[GFN1-xTB (tight binding)] Zr2SnPtS8 (space group C2/m), -1.2% biaxial strain in the (100) plane (remark: doubtful: the gap is so narrow that the bands may be inverted): hole mass (harmonic mean over directions) = 0.751 m_e
[mBJ] calcite-type GaBO₃, under biaxial strain of +3% in the (10-10) plane, other dimensions fixed (remark: doubtful): hole mass (harmonic mean over directions) = 2.041 m_e
[PW91] AgYNa₂Br₆ (space group Fm-3m): hole mass (harmonic mean over directions) = 0.650 m_e
[PBEsol+D3(BJ)] Na₃SbS₄ (space group I-43m), at 0.5 GPa: hole mass (harmonic mean over directions) = 0.913 m_e
[PBE] Ga₂PbO₄ (space group Ama2) (remark: doubtful): hole mass (harmonic mean over directions) = 2.273 m_e
[mBJ] InAsO₄ (space group Cmmm): hole mass (harmonic mean over directions) = 1.876 m_e
[PBE] ordered Ge₁.₅Si₁.₅N₄ (space group Imm2), (001) plane strained biaxially by -2%: hole mass (harmonic mean over directions) = 0.987 m_e, energy relative to the unstrained cell = 11.54 meV/atom, mean in-plane stress, positive in tension = -10.07 GPa
[r2SCAN] Sn₂ScKO₆ (space group P4/mmm): hole mass (harmonic mean over directions) = 1.456 m_e
[LDA] ordered WSe₀.₅Te₁.₅ (space group P-6m2), P3m1-type order, 0% pairs of dissimilar atoms: hole mass (harmonic mean over directions) = 0.602 m_e
[PBE] TiTlCsF₆ (space group P3m1), -2% uniaxial deformation along [11-20] (remark: doubtful): hole mass (harmonic mean over directions) = 2.640 m_e
[PBEsol] Sn₃Sr₂BaO₉ (space group P4/mmm) (remark: doubtful): hole mass (harmonic mean over directions) = 1.456 m_e
[rev-vdW-DF2] Mo₄SSeTe₆ (space group Pm), uniaxially strained by +1.5% along [010], zero transverse strain: hole mass (harmonic mean over directions) = 1.789 m_e, energy relative to the unstrained cell = 2.095 meV/atom, uniaxial stress, positive in tension = 1.965 GPa
[vdW-DF-cx] monoclinic HfO₂, under biaxial strain of +4.5% in the (001) plane, other dimensions fixed: hole mass (harmonic mean over directions) = 2.250 m_e
[LDA (VWN)] NbLuO₄ (space group P2₁) (remark: doubtful): hole mass (harmonic mean over directions) = 2.061 m_e
[AM05] Sn₂SiGeO₈ (space group Pmmm), under biaxial strain of +1% in the (001) plane, other dimensions fixed (remark: doubtful: the gap is so narrow that the bands may be inverted): hole mass (harmonic mean over directions) = 1.784 m_e
[GFN1-xTB (tight binding)] GeSi9 (space group R3m), -1.5% biaxial strain in the (0001) plane: hole mass (harmonic mean over directions) = 0.297 m_e, energy relative to the unstrained cell = 5.719 meV/atom, mean in-plane stress, positive in tension = -2.824 GPa